Calculated properties

clean Mo(110), surface Mo atom (bonded to 10 Mo, and to Cl of the adsorbate; level with the adsorbate-free surface's top heavy atom; one of 4 alike) beside reacted HfCp2Cl2 (split into C10H9ClHf (on Mo), H (on Mo) and Cl (on Mo)), coverage 0.89 per nm² by r2SCAN on r2SCAN+rVV10 geometries (remark: other products may be lower) → ground-state q<sub>Bader</sub>(Mo) 0.06 e, Bader charge on core-ionised Mo, counting the hole's positive charge -0.36 e